Computed values

Formula  Symmetry  Functional  Auxiliary-field quantum Monte Carlo correction to the cohesive energy [eV atom⁻¹]
Bi2O3 (bismuth sesquioxide)  P-3m1  AFQMC on cohesion (against r2SCAN)  0.07
Be2Ge2As3P  C2  AFQMC on cohesion (against r2SCAN)  0.02